First-principles data

- Fe₃Co₂Ni (space group P4/mmm), +3% strain along [001], no Poisson relaxation: EAM (force field) total energy per atom referenced to zero strain 6.062 meV per atom, uniaxial normal stress (compression negative) 5.617 GPa